Computed values

Task: estimate the rev-vdW-DF2 result for CH3NC adsorbed on C49 TiSi2(021) with Si termination (a < c < b setting).
Answer: net Bader charge of the adsorbate -1.79 e, Δφ on adsorption at 1.36 nm² per adsorbate -0.37 eV and highest unscaled harmonic adsorbate frequency ω_max 3015 cm-1

Task: estimate the rev-vdW-DF2 result for SiH2Cl2 adsorbed on Ni-terminated δ-Ni2Si(100) (axes b < a < c) precovered with 2.9 PF3 per nm² (1.05 nm² cell) (remark: the layer rearranges into a higher form than its reference, and a lower one may exist; it may split as it lands).
Answer: net Bader charge of the adsorbate -0.05 e, adsorbate-induced work function change -0.04 eV and highest unscaled harmonic adsorbate frequency ω_max 1705 cm-1

Q: What does r2SCAN+rVV10 give for SnCl4 on clean NiSi(010) (Pnma setting, b the shortest axis) (coverage 0.89 per nm², intact) (remark: partly dissociated, with a bond stretched by over 18%; the thin slab distorts; the surface is metastable, as it has a lower form; at best metastable, as a reacted form is lower in r2SCAN+rVV10)?
A: The net Bader charge of the adsorbate is -1.28 e and the work function shift upon adsorption is 0.39 eV.

Q: What does rev-vdW-DF2 give for AlHI adsorbed on Al/Ni-terminated NiAl(110)?
A: The net Bader charge of the adsorbate is 0.45 e, the Δφ on adsorption at 0.94 nm² per adsorbate is 0.16 eV and the highest unscaled harmonic adsorbate frequency ω_max is 1616 cm-1.

Q: What does rev-vdW-DF2 give for MoO(C2H4)F3 adsorbed on Mo(110)?
A: The net Bader charge of the adsorbate is -2.18 e, the Δφ on adsorption at 1.12 nm² per adsorbate is 0.36 eV and the highest unscaled harmonic adsorbate frequency ω_max is 3004 cm-1.

Q: What does rev-vdW-DF2 give for CHC adsorbed on Rh(111) precovered with 6.0 CO per nm² (1.01 nm² cell)?
A: The net Bader charge of the adsorbate is -0.41 e, the adsorbate-induced work function change is -0.36 eV and the highest unscaled harmonic adsorbate frequency ω_max is 3064 cm-1.

Task: estimate the rev-vdW-DF2 result for Ir(PF3)3 on the mixed aluminum/iridium-terminated IrAl (110) surface.
Answer: net Bader charge of the adsorbate -0.92 e, Δφ on adsorption at 1.79 nm² per adsorbate 0.16 eV and highest unscaled harmonic adsorbate frequency ω_max 857 cm-1

Q: What does r2SCAN+rVV10 give for MgCp2 adsorbed on amorphous InGaZnO4 with 6.9 OH per nm² (coverage 0.86 per nm², intact) (remark: partly dissociated, with a bond stretched by over 18%; one small patch, and a learned potential made the glass; the surface is metastable, as it has a lower form; a bond of the surface opens)?
A: The net Bader charge of the adsorbate is 0.34 e and the vacuum-level change caused by the adsorbate is 0.38 eV.

Q: What does r2SCAN+rVV10 give for HCl on clean InP(110) (coverage 0.68 per nm², intact) (remark: at best metastable, as a reacted form is lower in r2SCAN+rVV10)?
A: The net Bader charge of the adsorbate is 0.02 e and the vacuum-level change caused by the adsorbate is -0.28 eV.

Task: estimate the r2SCAN+rVV10 result for HBr/monolayer WSe2, freestanding (coverage 0.66 per nm², intact).
Answer: net Bader charge of the adsorbate -0.03 e and vacuum-level change caused by the adsorbate 0.21 eV

Q: What does r2SCAN+rVV10 give for SF4 adsorbed on hydroxylated α-Al2O3(0001), with 15.3 bridging OH per nm² (coverage 0.73 per nm², intact)?
A: The net Bader charge of the adsorbate is -0.13 e and the vacuum-level change caused by the adsorbate is 0.44 eV.

Task: estimate the rev-vdW-DF2 result for cyclo[CH2CHCHCHCHCH] adsorbed on Mo/N-terminated β-Mo2N(001).
Answer: net Bader charge of the adsorbate -0.75 e, Δφ on adsorption at 1.08 nm² per adsorbate -0.53 eV and highest unscaled harmonic adsorbate frequency ω_max 3070 cm-1